First-principles data

r²SCAN run on CmRhIr (Imma) finished: formation energy with spin-orbit coupling = -0.762 eV/atom, states at Fermi level with spin-orbit coupling = 0.58 per eV per atom
r²SCAN run on SrAgF4 (I4/mcm) finished: field gradient Vzz (Ag) = -9.56 ×10²¹ V/m², field gradient's asymmetry (Ag) = 0.21, field gradient Vzz (Sr) = 2.75 ×10²¹ V/m², field gradient's asymmetry (Sr) = 0.00, quadrupole coupling size (Sr) = 20.3 MHz, highest NQR line (Sr) = 3.39 MHz
r²SCAN+rVV10 run on CsLiUTe3 (Cmcm) finished: site moments (U) = 2.15 μB
r²SCAN+U run on CsCoCl3·2H2O (Pcca) finished: elastic constant (C44) = 5.2 GPa, elastic constant (C55) = 9.4 GPa, elastic constant (C66) = 7.4 GPa
r²SCAN run on La8CuIn2 (C2/m) finished: volume = 31.8 Å³/atom
r²SCAN run on CrCoIr2 (Cmcm) finished: interband ε2 (0.5 eV) = 66, interband ε2 (0.75 eV) = 52, interband ε2 (1 eV) = 37, interband ε2 (1.25 eV) = 37, interband ε2 (1.5 eV) = 45, interband ε2 (2 eV) = 48
r²SCAN run on NH4ScAs2O7 (P2_1/c) finished: field gradient Vzz (N) = -0.50 ×10²¹ V/m², field gradient's asymmetry (N) = 0.66, quadrupole coupling size (N) = 0.247 MHz, highest NQR line (N) = 0.226 MHz, field gradient Vzz (Sc) = 1.34 ×10²¹ V/m², field gradient's asymmetry (Sc) = 0.44
r²SCAN+rVV10 run on C9H7Br2NO2 (Cc) finished: mean Bader basin volume (C) = 9.0 Å³, mean Bader basin volume (H) = 5.5 Å³, mean Bader basin volume (O) = 14.8 Å³, mean Bader basin volume (N) = 22.6 Å³, mean Bader basin volume (Br) = 33.0 Å³
r²SCAN run on Pb4O(BO3)(PO4) (P2_1/c) finished: r2SCAN gap without the coupling = 3.25 eV
r²SCAN+rVV10 run on Pb2AsI (R-3m) finished: plasma frequency = 0.67 eV, rms Fermi velocity = 4.32 ×10⁵ m/s, resistivity times mean free path = 502 ×10⁻¹⁶ Ω m², lowest plasma frequency = 0.52 eV, highest plasma frequency = 0.74 eV, resistivity times mean free path along best axis = 441 ×10⁻¹⁶ Ω m²
r²SCAN shifted to the HSE06 gap run on BaSr2Sn3O9 (C2) finished: refractive index at long wavelengths = 1.95, electronic permittivity = 3.80, refractive index at 589 nm = 1.99, birefringence at long wavelengths = 0.015, birefringence at 589 nm = 0.015, Abbe number = 29
r²SCAN shifted to the HSE06 gap run on K2TlPdF6 (C2/m) finished: refractive index at 589 nm (along b) = 1.91, refractive index at 589 nm (at 11° from a) = 1.92, refractive index at 589 nm (at 19° from c) = 2.04
r²SCAN run on Ti2Cu4Zn3 (P-3m1) finished: interband ε2 (0.5 eV) = 54, interband ε2 (0.75 eV) = 39, interband ε2 (1 eV) = 40, interband ε2 (1.25 eV) = 30, interband ε2 (1.5 eV) = 21, interband ε2 (2 eV) = 14
r²SCAN+rVV10 run on LuCmTe3 (Cmcm) finished: mean Bader basin volume (Lu) = 15.6 Å³, mean Bader basin volume (Cm) = 22.1 Å³, mean Bader basin volume (Te) = 39.7 Å³
r²SCAN run on Pt12CuZn3 (P4/mmm) finished: mean interband ε2 from 800 to 2500 nm = 49
r²SCAN+U+rVV10 run on HfVI6 (P-31m) finished: electron mass (in the ab plane) = 13 m_e, electron mass (along c) = 1.0 m_e
r²SCAN run on CoCu3In6 (P3m1) finished: volume = 18.6 Å³/atom
r²SCAN run on Zr4IrBi2 (I4/mcm) finished: mean Bader charge (Zr) = 1.23 e, mean Bader charge (Ir) = -2.26 e, mean Bader charge (Bi) = -1.33 e
r²SCAN run on Ca3AuAl3Sn2 (P-62m) finished: electrons per atom (filled shells, Au 5d) = 9.6, band centre from the Fermi level (filled shells, Au 5d) = -5.54 eV, electrons per atom (filled shells, Al 3p) = 2.5, band centre from the Fermi level (filled shells, Al 3p) = -3.34 eV, electrons per atom (filled shells, Sn 5s) = 1.5, band centre from the Fermi level (filled shells, Sn 5s) = -7.66 eV
r²SCAN run on Mg14HfZn (Amm2) finished: plasma frequency = 3.84 eV, rms Fermi velocity = 5.38 ×10⁵ m/s, resistivity times mean free path = 20.1 ×10⁻¹⁶ Ω m², lowest plasma frequency = 3.06 eV, highest plasma frequency = 4.23 eV, resistivity times mean free path along best axis = 17.1 ×10⁻¹⁶ Ω m²
r²SCAN run on CaScPdPt (F-43m) finished: states at the Fermi level per eV per atom of its element (Ca 3d) = 0.32, states at the Fermi level per eV per atom of its element (Sc 3d) = 0.77, states at the Fermi level per eV per atom of its element (Pd 4d) = 0.14, states at the Fermi level per eV per atom of its element (Pt 5d) = 0.21
r²SCAN run on Na3PaU2N6 (C2/m) finished: mean Bader charge (Na) = 0.84 e, mean Bader charge (Pa) = 2.50 e, mean Bader charge (U) = 2.35 e, mean Bader charge (N) = -1.62 e
r²SCAN+rVV10 run on LiPb2Br6 (Pnnm) finished: plasma frequency = 1.34 eV, rms Fermi velocity = 1.70 ×10⁵ m/s, resistivity times mean free path = 51.0 ×10⁻¹⁶ Ω m², lowest plasma frequency = 1.04 eV, highest plasma frequency = 1.62 eV, resistivity times mean free path along best axis = 32.5 ×10⁻¹⁶ Ω m²
r²SCAN run on MgAgAl (Amm2) finished: interband ε2 (0.5 eV) = 147, interband ε2 (0.75 eV) = 91, interband ε2 (1 eV) = 67, interband ε2 (1.25 eV) = 58, interband ε2 (1.5 eV) = 43, interband ε2 (2 eV) = 25